Calculated properties

crystal	case	theory	remark	result
a-In-Zn-O (cation ratio In:Zn = 2:1)	O atom (neighbours In at 2.08 Å (which has 6 O), In at 2.10 Å (5 O), In at 2.23 Å (3 O); 2.43 Å from the defect) at an O vacancy with one H 3.1 Å away (charge -1; as H on metal; the missing O was bonded to 3 In; the metals nearest to the vacant site are In at 1.5 Å, In at 2.1 Å, In at 2.4 Å, Zn at 2.4 Å and In at 3.6 Å)	r2SCAN meta-GGA	not checked against measurements; a learned potential made the glass; it may ionize in a larger cell; metals trap two of the electrons, and in HSE06 such forms are almost never as stable as charge +1; includes a lasting rearrangement of the glass; without the cell's charged background, about 0.2 eV higher per unit of positive charge; with the core hole its sign may differ	initial-state ΔBE(O 1s) vs. the O mean in the defect-free film -0.43 eV; initial-state oxygen 1s core-electron binding energy minus that of the same atom without the defect -0.54 eV
InGaZnO$_{4}$ (amorphous, OH coverage 6.9 nm⁻²)	reaction O-H* + SnCl4 → O-SnCl3* + HCl (first ligand exchange), A$_{cell}$ = 1.16 nm²	r2SCAN+rVV10	one patch of a glass that a learned potential made; other bonds change too	energy of the slab's highest occupied state with respect to vacuum after reaction and desorption of any gaseous byproduct -6.90 eV; slab ε$_{LUMO}$ referenced to the vacuum level (after the step, any evolved gas removed) -5.16 eV; change in outward dipole moment per cell from the pre-reaction to the post-reaction surface (any gaseous product removed) -0.78 e Å